Calculated properties

Compound & System & Functional & Remark & Total electron-impact ionization cross section at 10 eV [Å²] & Total electron-impact ionization cross section at 12 eV [Å²] & Total electron-impact ionization cross section at 15 eV [Å²] & Total electron-impact ionization cross section at 20 eV [Å²] & Total electron-impact ionization cross section at 30 eV [Å²] & Total electron-impact ionization cross section at 50 eV [Å²] \\
\hline
gaseous RuO2I & name: iododioxoruthenium & binary-encounter-Bethe (BEB) theory on G0W0 levels//ωB97X-D3(BJ) & not checked against measurements & 0.00486 & 0.636 & 2.30 & 5.18 & 8.99 & 12.0 \\